Calculations on MgAg8Sn2 (C2/m) with r2SCAN yield a real part of the dielectric function at 633 nm of -20 and an imaginary permittivity ε″ at 633 nm of 20.
Calculations on orthorhombic HfVSi (Pnma, no. 62) with r2SCAN yield a real part of the dielectric function at 633 nm of 2.8 and an imaginary permittivity ε″ at 633 nm of 21.
With r2SCAN, we obtain for orthorhombic YPd (Cmcm, no. 63) a real part of the dielectric function at 633 nm of -2.9 and an imaginary permittivity ε″ at 633 nm of 15.
Calculations on orthorhombic La3CuAu3 (Imm2, no. 44) with r2SCAN yield a real part of the dielectric function at 633 nm of -8.2 and an imaginary permittivity ε″ at 633 nm of 12.
Calculations on tetragonal BaNiIn6 (P4/mmm, no. 123) with r2SCAN yield a real part of the dielectric function at 633 nm of 2.5 and an imaginary permittivity ε″ at 633 nm of 27.
With r2SCAN, we obtain for hexagonal Hf5Zr (P-62m, no. 189) a real part of the dielectric function at 633 nm of 2.6 and an imaginary permittivity ε″ at 633 nm of 29.
With r2SCAN, we obtain for Rh5ZnAl4 (P4/mmm) a real part of the dielectric function at 633 nm of 1.2 and an imaginary permittivity ε″ at 633 nm of 17.
With r2SCAN, we obtain for Y8PtSe3S4 (R-3m) a real part of the dielectric function at 633 nm of -2.0 and an imaginary permittivity ε″ at 633 nm of 6.4.
With r2SCAN, we obtain for YGe2 (Cmcm) a real part of the dielectric function at 633 nm of -3.8 and an imaginary permittivity ε″ at 633 nm of 14.
With r2SCAN, we obtain for tetragonal Nb2IrPd (P4/mmm, no. 123) a real part of the dielectric function at 633 nm of -5.9 and an imaginary permittivity ε″ at 633 nm of 30.
With r2SCAN, we obtain for Ca8Au2Bi (C2/m) a real part of the dielectric function at 633 nm of -6.3 and an imaginary permittivity ε″ at 633 nm of 11.
Calculations on orthorhombic Mg2Ag7ZnSb2 (Cmmm, no. 65) with r2SCAN yield a real part of the dielectric function at 633 nm of -8.0 and an imaginary permittivity ε″ at 633 nm of 18.